Task: estimate the RPA, on RPBE's structures result for a (0001) slab of C$_2$Ta$_2$Zr (#166) (sites: 2).
Answer: adsorption energy of CO in the random phase approximation -2.17 eV

Task: estimate the RPA, on RPBE's structures result for a (010) slab of Mg$_4$NbRh$_4$Sc (#65) (sites: 2).
Answer: adsorption energy of CO in the random phase approximation -0.36 eV

Task: estimate the RPA, on RPBE's structures result for a (001) slab of CaIr$_2$Si$_2$ (#139) (sites: 2).
Answer: adsorption energy of CO in the random phase approximation -0.51 eV

Q: What does RPA, on RPBE's structures give for a (001) slab of AlIr$_2$Mg$_2$ (#139) (sites: 2)?
A: The adsorption energy of CO in the random phase approximation is -0.19 eV.